Simulation summary

Task: estimate the SG4 result for ScNiGe in No. 186.
Answer: density of states within about 0.2 eV of the Fermi level 0.609 states/eV per atom

Q: What does HSE06 give for bct Sn in No. 139?
A: The density of states within about 0.2 eV of the Fermi level is 0.476 states/eV per atom and the mean Fermi velocity is 17.01 10⁵ m/s.

Q: What does HSE06 give for Y3SeP2 in No. 71?
A: The density of states within about 0.2 eV of the Fermi level is 0.214 states/eV per atom.

Q: What does LDA give for vulcanite CuTe (+4.5% (001) biaxial strain)?
A: The density of states within about 0.2 eV of the Fermi level is 0.439 states/eV per atom, the mean Fermi velocity is 6.003 10⁵ m/s and the mean in-plane stress, positive in tension is 3.037 GPa.

Task: estimate the SCAN+rVV10 result for MgLu3O in Pm-3m (+3% biaxial strain in the (111) plane).
Answer: density of states within about 0.2 eV of the Fermi level 0.527 states/eV per atom, energy relative to the unstrained cell 17.73 meV/atom and mean in-plane stress, positive in tension 4.811 GPa

Task: estimate the WC result for Ta2AlC in No. 160.
Answer: density of states within about 0.2 eV of the Fermi level 0.332 states/eV per atom and mean Fermi velocity 5.685 10⁵ m/s

Q: What does r2SCAN-L give for CsCl-type RuAl?
A: The density of states within about 0.2 eV of the Fermi level is 0.812 states/eV per atom and the mean Fermi velocity is 5.437 10⁵ m/s.

Q: What does PBEsol give for CSi3 in P-6m2 (+0.75% biaxial strain in the (0001) plane)?
A: The density of states within about 0.2 eV of the Fermi level is 0.209 states/eV per atom, the energy relative to the unstrained cell is 0.644 meV/atom and the mean in-plane stress, positive in tension is 0.841 GPa.

Q: What does HSE06 give for MgIr2Sn2 in No. 164 (-1.5% (11-20) biaxial strain)?
A: The density of states within about 0.2 eV of the Fermi level is 0.319 states/eV per atom, the energy relative to the unstrained cell is 7.518 meV/atom and the mean in-plane stress, positive in tension is -4.474 GPa.

Task: estimate the HSE03+SOC result for TaW3 in No. 10.
Answer: density of states within about 0.2 eV of the Fermi level 0.265 states/eV per atom and mean Fermi velocity 7.891 10⁵ m/s

Q: What does HSE06 give for Sc2NbZn in No. 123 (-2.4% (100) biaxial strain)?
A: The density of states within about 0.2 eV of the Fermi level is 0.594 states/eV per atom, the mean Fermi velocity is 4.144 10⁵ m/s, the energy relative to the unstrained cell is 10.57 meV/atom and the mean in-plane stress, positive in tension is -3.865 GPa.

Q: What does r2SCAN+rVV10 give for V2Cr3 in I4/mmm (-0.5% biaxial strain in the (110) plane)?
A: The density of states within about 0.2 eV of the Fermi level is 0.631 states/eV per atom, the energy relative to the unstrained cell is 0.612 meV/atom and the mean in-plane stress, positive in tension is -1.681 GPa.

Q: What does rev-vdW-DF2 give for LaNiAgGa in No. 160?
A: The density of states within about 0.2 eV of the Fermi level is 0.727 states/eV per atom and the mean Fermi velocity is 3.652 10⁵ m/s.

Q: What does N12 give for La2Ag3Si in No. 25 (lattice parameters set to La2Pt3Si values)?
A: The density of states within about 0.2 eV of the Fermi level is 0.755 states/eV per atom.

Task: estimate the PBEsol result for Fe2CoIr6 in No. 162 (+3% (0001) biaxial strain).
Answer: density of states within about 0.2 eV of the Fermi level 1.044 states/eV per atom, spin polarisation near the Fermi level -10.59 %, largest spin moment on one atom 2.627 μB, energy relative to the unstrained cell 48.10 meV/atom and mean in-plane stress, positive in tension 18.02 GPa

Task: estimate the SOGGA11 result for In3P2 in No. 164 (remark: doubtful).
Answer: density of states within about 0.2 eV of the Fermi level 0.321 states/eV per atom

Q: What does WC give for Ca2AuMg in No. 123?
A: The density of states within about 0.2 eV of the Fermi level is 0.823 states/eV per atom and the mean Fermi velocity is 4.724 10⁵ m/s.

Q: What does BEEF-vdW give for PtZn2Si in No. 194?
A: The density of states within about 0.2 eV of the Fermi level is 0.242 states/eV per atom.

Q: What does HSE06 give for Y2ZnIn in No. 38?
A: The density of states within about 0.2 eV of the Fermi level is 0.588 states/eV per atom and the mean Fermi velocity is 3.930 10⁵ m/s.

Task: estimate the LDA result for TaMoCo4 in No. 216.
Answer: density of states within about 0.2 eV of the Fermi level 1.734 states/eV per atom

Task: estimate the LDA result for HfSn2 in No. 63 (-1.5% (001) biaxial strain).
Answer: density of states within about 0.2 eV of the Fermi level 0.383 states/eV per atom

Q: What does WC give for CuSc2O in No. 160 (-1.5% (0001) biaxial strain)?
A: The density of states within about 0.2 eV of the Fermi level is 0.798 states/eV per atom and the mean Fermi velocity is 2.243 10⁵ m/s.

Task: estimate the HSE06 result for TaMo4 in No. 87 (+1.2% (001) biaxial strain).
Answer: density of states within about 0.2 eV of the Fermi level 0.383 states/eV per atom, energy relative to the unstrained cell 7.911 meV/atom and mean in-plane stress, positive in tension 6.553 GPa

Q: What does mBEEF give for fluorite-type PtAl2 in No. 225 (applied [001]–[110] shear of +2.25%)?
A: The density of states within about 0.2 eV of the Fermi level is 0.377 states/eV per atom, the mean Fermi velocity is 10.28 10⁵ m/s, the energy relative to the unstrained cell is 1.570 meV/atom and the shear stress is 1.276 GPa.